DFT results

crystal, system, method, remark, result
bare Mo(110), "reaction [O]* + Mo(CO)6 → [O]Mo(CO)5* + CO at a full inhibitor layer of butanoic acid (bound by nPrCOOH → C4H7O* + O* + ½ H2; 3.9 per nm²), 1.54 nm² cell", rev-vdW-DF2//r2SCAN+rVV10, not checked against measurements; an unconfirmed saddle, ETS relative to the separated reactants 1.60 eV; activation barrier from the adsorbed state 1.98 eV
pristine W(110), "reaction [C2H3O2]* + Mo(PhEt)2 → [C2H3O2]Mo(PhEt)* + PhEt (Mo(PhEt)2 = bis(ethylbenzene)molybdenum) at a full inhibitor layer of acetic acid (bound by AcOH → C2H3O2* + ½ H2; 7.4 per nm²), less one molecule per cell,, 1.48 nm² cell", rev-vdW-DF2//r2SCAN+rVV10, "not checked against measurements; from a constrained structure, not a true saddle; the top may be a constrained point on the way into the layer; the true top may be higher", ETS relative to the separated reactants 3.01 eV; activation barrier from the adsorbed state 3.53 eV
bare Ru(0001), "reaction Hf(NMe2)4 → C8H23HfN4* + H* (by C-H scission; Hf(NMe2)4 = tetrakis(dimethylamido)hafnium) at a full inhibitor layer of bis(dimethylamino)dimethylsilane (bound by SiMe2(NMe2)2 → SiC6H17N2* + ½ H2; 1.9 per nm²), less one molecule per cell,, 1.57 nm² cell", rev-vdW-DF2//r2SCAN+rVV10, not checked against measurements; an unconfirmed saddle, "ETS relative to the separated reactants -0.27 eV; activation barrier from the adsorbed state 0.74 eV; shift of the transition-state energy by the inhibitor, inhibited less uninhibited surface, each at its best site 2.57 eV"
amorphous Al2O3 surface with an OH density of 7.2 nm⁻², "reaction O-H* + acetone → O-(acetone·H)*, 1.11 nm² cell", ωB97M-V//r2SCAN+rVV10, r2SCAN+rVV10 missed its lab check on barriers; one patch of a glass that a learned potential made; the slab has a lower form, ETS relative to the separated reactants 0.23 eV
"amorphous Si3N4, surface groups: 4.3 NH2/nm² + 4.3 NH/nm²", "reaction Mo(CO)6 → Mo(CO)5* + CO at a full inhibitor layer of 2,2,6,6-tetramethyl-3,5-heptanedione (enol) (bound by Hthd + NH2* → C11H19O2* + NH3; 1.7 per nm²), less one molecule per cell,, 1.16 nm² cell", rev-vdW-DF2//r2SCAN+rVV10, not checked against measurements; its edge-sharing tetrahedra may be unusually reactive; one patch of a glass that a learned potential made; the reference layer relaxed to a lower form; the slab has a lower form, "ETS relative to the separated reactants 0.76 eV; activation barrier from the adsorbed state 1.27 eV; shift of the transition-state energy by the inhibitor, inhibited less uninhibited surface, each at its best site 0.10 eV; reaction energy to the adsorbed products, relative to the separated reactants 0.43 eV; ΔEr for non-interacting reactants going to non-interacting products 0.53 eV"
SiO2 glass, "reaction Si-O + HF → Si-F + H-O of one molecule with one Si-O bond, at one 1.63 Å bond picked for a low transition state, with the attacked Si bonded to 4 O, and the leaving O to 2 Si at an angle of 125° to the bond", PBE0-D3(BJ) on r2SCAN+rVV10 geometries, "barely checked against measurements; a learned potential made the glass; probably about 0.2 eV too low, to judge by coupled cluster on molecules", transition-state energy relative to the gas-phase molecule and pristine glass 0.57 eV; transition-state energy above the molecule's lowest state beside the bond 0.89 eV
Na2Si2O5 glass, "reaction Na-O + H2O → Na-OH + H-O of one molecule with one Na-O bond, lowest found in a search over such bonds", r2SCAN on r2SCAN+rVV10 geometries, "barely checked against measurements; a learned potential made the glass; probably about 0.2 eV too low, to judge by coupled cluster on molecules; the search is unsure in glasses with a metal; not counting bonds whose product is barely a minimum; includes a lasting rearrangement of the glass", transition-state energy relative to the gas-phase molecule and pristine glass -0.54 eV
bare TiN(100), "reaction [C4H9O3P]H* + MoOCl4 → [C4H9O3P]MoOCl3* + HCl at a full inhibitor layer of butylphosphonic acid (bound by BuPO3H2 → PC4H10O3* + ½ H2; 5.6 per nm²), less one molecule per cell,, 1.78 nm² cell", r2SCAN+rVV10, not checked against measurements, "ETS relative to the separated reactants -1.00 eV; reaction energy to the adsorbed products, relative to the separated reactants -2.16 eV; ΔEr for non-interacting reactants going to non-interacting products -1.68 eV"
bare Cu(111), "reaction C4H10O3P* + H2O → BuPO3H2 + OH* at a full inhibitor layer of butylphosphonic acid (bound by BuPO3H2 → PC4H10O3* + ½ H2; 5.4 per nm²), 1.48 nm² cell", r2SCAN+rVV10, this method missed its lab check on layers' densities and losses; other bonds change too, "ETS relative to the separated reactants 0.55 eV; reaction energy to the adsorbed products, relative to the separated reactants 0.10 eV; ΔEr for non-interacting reactants going to non-interacting products 1.71 eV; ΔE_des (gaseous product) 1.61 eV"
amorphous hydrogenated silicon carbonitride (a-SiCN:H) containing 39 at.% hydrogen (Si36N22C28H54 model), "reaction Si-N + H2S → Si-SH + H-N of one molecule with one Si-N bond, at one 1.77 Å bond picked for a low transition state, with the attacked Si bonded to 2 N and 2 C, and the leaving N to 1 H and 2 Si at angles of 116° and 118° to the bond", PBE0-D3(BJ) on r2SCAN+rVV10 geometries, "barely checked against measurements; the glass is a bond-switching model; probably about 0.2 eV too low, to judge by coupled cluster on molecules; the highest of 2 saddles; the attacked bond doesn't fully break; a higher saddle may lie on the way", transition-state energy relative to the gas-phase molecule and pristine glass 0.06 eV; transition-state energy above the molecule's lowest state beside the bond 0.54 eV
a-SiN:H with 20 at.% H (Si44N62H26 model), "reaction Si-H + H2 → Si-H + H2 of one molecule with one Si-H bond, at one 1.49 Å bond picked for a low transition state, with the attacked Si bonded to 1 H and 3 N, and the leaving H to 1 Si", rev-vdW-DF2 on r2SCAN+rVV10 geometries, "barely checked against measurements; the glass is a bond-switching model; other bonds change too; probably about 0.2 eV too low, to judge by coupled cluster on molecules", transition-state energy relative to the gas-phase molecule and pristine glass 2.11 eV; transition-state energy above the molecule's lowest state beside the bond 2.12 eV
amorphous HfO2 surface with an OH density of 6.7 nm⁻², "reaction O-H* + HfCp2Me2 → O-Hf(C5H5)Me2* + CpH (HfCp2Me2 = bis(cyclopentadienyl)dimethylhafnium) at a full inhibitor layer of (dimethylamino)trimethylsilane (bound by SiMe3(NMe2) + H* → SiC3H9* + C2H7N; 2.5 per nm²), less one molecule per cell,, 1.19 nm² cell", HSE06-D3(BJ)//r2SCAN+rVV10, "not checked against measurements; from a constrained structure, not a true saddle; one patch of a glass that a learned potential made", "ETS relative to the separated reactants 1.27 eV; activation barrier from the adsorbed state 2.55 eV; shift of the transition-state energy by the inhibitor, inhibited less uninhibited surface, each at its best site 1.40 eV"
amorphous Ta2O5 surface with an OH density of 4.7 nm⁻², "reaction Hf(NEtMe)4 → Hf(NEtMe)3* + NEtMe* (Hf(NEtMe)4 = tetrakis(ethylmethylamido)hafnium), 1.27 nm² cell", optB88-vdW//r2SCAN+rVV10, r2SCAN+rVV10 missed its lab check on barriers; one patch of a glass that a learned potential made; other bonds change too; the slab has a lower form, ETS relative to the separated reactants -1.56 eV
"a-Si2N2O surface with 1.7 NH2 nm⁻², 3.4 OH nm⁻² and 3.4 NH nm⁻²", "reaction N-H* + HfCl4 → N-HfCl3* + HCl, 1.18 nm² cell", ωB97M-V//r2SCAN+rVV10, r2SCAN+rVV10 missed its lab check on barriers; a lower path may exist; its edge-sharing tetrahedra may be unusually reactive; one patch of a glass that a learned potential made; the slab has a lower form, ETS relative to the separated reactants -0.24 eV